First-principles data

[PBEsol] ordered FeTe0.5S1.5 in Pm: energy of mixing ΔE_mix (reference states: FeTe2 and FeS2, both in space group Pnnm) = 103.3 meV/atom